Simulation summary

| Crystal | Symmetry | System | Theory | Remark | Result |
|---|---|---|---|---|---|
| Pt5Zn4Ga(101) | P4/mmm | d_slab = 8.4 Å | HSE06 | - | density of states within about 0.2 eV of the Fermi energy 0.221 states/eV per atom |
| Cd5ZnS2Se4 | P31m | - | r2SCAN | - | volume per atom 26.6 Å3/atom |
| Co2PtCu12Al | C2/m | - | r2SCAN | - | density of states within about 0.4 eV of the Fermi energy 0.350 states/eV per atom; DOS spin polarization near EF -16.08 %; maximum spin magnetic moment on a single atom 1.919 μB |
| KNaTl2O2(010) | Cm | d_slab = 5.3 Å | WC | - | EA 2.20 eV |
| NbW3S8 | Pm | two-dimensional (2D) nanosheet, thickness 1 layer | rVV10 | - | calculated energy gap 0.00 eV |
| CdZn3Te4 | R3m | neutral Cu at an interstitial site, 32 atoms per supercell, pure elements as reference | LDA | doubtful: it includes the strain energy of another functional's geometry | defect formation energy 1.89 eV |
| Cu2ZnSnO4 | Pmm2 | In atom occupying a Cu lattice site (site 1 of 2), 1 of 8 replaced | HSE06+D3(BJ) | doubtful: it includes the strain energy of another functional's geometry | ΔE_sub -0.28 eV |
| In4SeS7 | Cm | - | r2SCAN+D3(BJ) | - | calculated energy gap 0.87 eV |